Simulation summary

At the r2SCAN ΔSCF on r2SCAN+rVV10 geometries level, a surface Zn atom (bonded to 3 O, and to Cl of the adsorbate; 1.5 Å below the adsorbate-free surface's top heavy atom) beside intact adsorbed SiH2Cl2 on hydroxylated wurtzite ZnO(0001) (5.6 bridging OH/nm²) (areal coverage of 0.92 per square nanometer) (remark: its lab check passed, but had no case like this; the slab has an unscreened polarization field; the slab's own field lowers the top's lines by roughly 0.2 eV against the substrate's; its calibration, in a metal, may not carry over; at best metastable, as a reacted form is lower; a bond of the surface opens) shows a core-level Zn 2p3/2 binding energy (from the vacuum level of the adsorbate-free surface, calibrated to one measured line) of 1024.52 eV.
At the r2SCAN ΔSCF on r2SCAN+rVV10 geometries level, a Zn atom (bonded to 3 O of the surface) of the adsorbed product of the step ZnEt* → Zn* + Et* (earlier: ZnEt2 dissociates at its bond to Et) on bare monoclinic ZrO2(-111) (coverage 0.75 per nm²) (remark: its lab check passed, but had no case like this; its calibration, in a metal, may not carry over; the product may have lower forms; less sure, as electrons probably drifted into a level that the hole pulls down) shows a core-level Zn 2p3/2 binding energy (from the vacuum level of the adsorbate-free surface, calibrated to one measured line) of 1027.84 eV.